Calculations on TiTaCo₆ [#123] (ε_biax = +4.5% in the (100) plane) with MACE-MPA-0 (machine-learned potential) yield an E_strain of 29.25 meV per atom and a mean in-plane stress (negative in compression) of 7.706 GPa.
With PET-OMat-S (machine-learned potential), we obtain for V₆PtSi [#200] (ε_biax = -1.5% in the (001) plane) an E_strain of 7.869 meV per atom and a mean in-plane stress (negative in compression) of -6.415 GPa.
Calculations on In₂AlP₂As [#44] (ε = -3% along [010], all other strain components zero) with MACE-MPA-0 (machine-learned potential) yield an E_strain of 9.117 meV per atom and a uniaxial normal stress (compression negative) of -3.912 GPa.
Calculations on W₅Mo₂ [#12] (ε_biax = -0.8% in the (010) plane) with MACE-MPA-0 (machine-learned potential) yield an E_strain of 3.597 meV per atom and a mean in-plane stress (negative in compression) of -4.609 GPa.
Calculations on AlB₂ [#191] (ε_biax = +2.25% in the (101̄0) plane) with PET-OMAD-S (machine-learned potential) yield an E_strain of 11.81 meV per atom and a mean in-plane stress (negative in compression) of 9.328 GPa.
Calculations on SiO2 [C2] (-3% uniaxial strain along [010]) with optB88-vdW yield an E_strain of 3.051 meV per atom and a uniaxial normal stress (compression negative) of -1.815 GPa.
Calculations on WReO6 [P4/mmm] (+3% biaxial strain in the (110) plane, other dimensions held) with DFT-PBE (remark: doubtful) yield an E_strain of 38.36 meV per atom.
Calculations on YTaAg2Cu8 [R3m] (+1% biaxial strain in the (0001) plane) with SevenNet-l3i5 (machine-learned potential) yield an E_strain of 1.651 meV per atom and a mean in-plane stress (negative in compression) of 1.826 GPa.
With PET-MAD-S 1.6 (machine-learned potential), we obtain for Pb2O3 [P21/c] (+2.4% uniaxial strain along [100]) an E_strain of 3.124 meV per atom and a uniaxial normal stress (compression negative) of 2.654 GPa.
Calculations on Fe₂Co₂BC [#6] (ε_[100] = -3%, uniaxial) with PET-OMat-S (machine-learned potential) yield an E_strain of 4.084 meV per atom and a uniaxial normal stress (compression negative) of -4.546 GPa.
Calculations on NbW₂Mo₃S₆Se₆ [#189] (ε_[0001] = -1.5%, uniaxial) with rev-vdW-DF2 yield an E_strain of 0.944 meV per atom and a uniaxial normal stress (compression negative) of -0.923 GPa.
With MACE-MPA-0 (machine-learned potential), we obtain for monoclinic BaBiO₃ [#12] (ε_biax = +1.2% in the (010) plane) an E_strain of 2.992 meV per atom and a mean in-plane stress (negative in compression) of 2.289 GPa.
With r2SCAN+D3(BJ), we obtain for TiF₂Cl₂ [#65] (ε_biax = +1% in the (010) plane) an E_strain of 1.940 meV per atom and a mean in-plane stress (negative in compression) of 1.643 GPa.
Calculations on Ge₃Si₃N₈ [#44] (ε = -4.5% along [100], all other strain components zero) with PET-OMat-S (machine-learned potential) yield an E_strain of 35.88 meV per atom and a uniaxial normal stress (compression negative) of -28.58 GPa.
With PET-MAD-S 1.6 (machine-learned potential), we obtain for TiTaAl₆ [#65] (-3% biaxial strain in (001), no Poisson relaxation) an E_strain of 28.17 meV per atom and a mean in-plane stress (negative in compression) of -10.58 GPa.
Calculations on SnSi₄C₅ [#156] (ε_[0001] = -1%, uniaxial) with DFT-PBE yield an E_strain of 1.705 meV per atom and a uniaxial normal stress (compression negative) of -4.638 GPa.
With SevenNet-l3i5 (machine-learned potential), we obtain for Mg3Au [P63/mmc] (+1.6% biaxial strain in the (0001) plane) an E_strain of 3.528 meV per atom and a mean in-plane stress (negative in compression) of 1.667 GPa.
With PET-MAD-S 1.6 (machine-learned potential), we obtain for CuAuSn [#139] (ε_biax = -3% in the (110) plane) an E_strain of 13.53 meV per atom and a mean in-plane stress (negative in compression) of -4.072 GPa.
With MACE-MPA-0+D3(BJ) (machine-learned potential), we obtain for HfZr3O8 [Pmm2] (-2% biaxial strain in the (001) plane) an E_strain of 15.86 meV per atom and a mean in-plane stress (negative in compression) of -11.39 GPa.
Calculations on Bi₆TeSe₅ [#156] (ε_biax = -0.5% in the (0001) plane) with PET-OMAD-S+D3(BJ) (machine-learned potential) yield an E_strain of 0.187 meV per atom and a mean in-plane stress (negative in compression) of -0.224 GPa.
Calculations on rutile SnO₂ [#136] (ε_biax = +1% in the (001) plane) with rigid-ion Morse (force field) yield an E_strain of 2.982 meV per atom and a mean in-plane stress (negative in compression) of 3.939 GPa.
Calculations on ZrBeSi [#194] (ε_biax = -2% in the (112̄0) plane) with PET-MAD-S 1.6 (machine-learned potential) yield an E_strain of 10.72 meV per atom and a mean in-plane stress (negative in compression) of -6.181 GPa.
With PBE+D3(BJ), we obtain for W₂Mo₂Se₇Te [#6] (+2% biaxial strain in (001), no Poisson relaxation) an E_strain of 10.45 meV per atom and a mean in-plane stress (negative in compression) of 4.059 GPa.
Calculations on Pb₂ZrTiO₆ [#25] (applied [001]–[100] shear of +1.5%) with DFT-PBE yield an E_strain of -0.069 meV per atom and a shear stress τ of 0.059 GPa.
With DFT-PBEsol, we obtain for FeMg₃S₈ [#148] (ε_biax = -4.5% in the (112̄0) plane) an E_strain of 38.62 meV per atom and a mean in-plane stress (negative in compression) of -8.494 GPa.
Calculations on Rb₄SnO₄ [#2] (ε_[100] = +2%, uniaxial) with WC yield an E_strain of 1.054 meV per atom and a uniaxial normal stress (compression negative) of 0.754 GPa.
With DFT (LDA), we obtain for ZnCdHg₂S₂Te₂ [#156] (ε_biax = -1% in the (0001) plane) an E_strain of 1.785 meV per atom and a mean in-plane stress (negative in compression) of -0.974 GPa.
With PBE+D3(BJ), we obtain for alpha-SnO [#129] (ε_biax = +0.5% in the (001) plane) an E_strain of 0.350 meV per atom and a mean in-plane stress (negative in compression) of 0.816 GPa.
With EAM (force field), we obtain for Fe₅Pt₃Ni₂ [#123] (-4.5% biaxial strain in (100), no Poisson relaxation) an E_strain of 66.90 meV per atom and a mean in-plane stress (negative in compression) of -21.67 GPa.
With PET-MAD-S 1.6 (machine-learned potential), we obtain for cubic K2SnBr6 [Fm-3m] (-1.5% biaxial strain in the (110) plane) an E_strain of 1.414 meV per atom and a mean in-plane stress (negative in compression) of -0.471 GPa.
Calculations on InGaAlN₃ [#8] (ε_biax = -1.2% in the (010) plane) with PET-OMat-S (machine-learned potential) yield an E_strain of 3.556 meV per atom and a mean in-plane stress (negative in compression) of -3.801 GPa.
Calculations on Ba₃AlAs₃ [#64] (ε_biax = +1.5% in the (001) plane) with PET-OMAD-S+D3(BJ) (machine-learned potential) yield an E_strain of 3.815 meV per atom and a mean in-plane stress (negative in compression) of 1.287 GPa.